Calculated properties

Calculations on P$_{O}$ in beta-Ga$_{2}$O$_{3}$ (-1 charge state, 3-fold coordinated O site, Cs symmetry) with RPBE at r2SCAN's lattice yield an average distance between the defect P atom and 3 neighboring Ga atoms of 2.237 Å.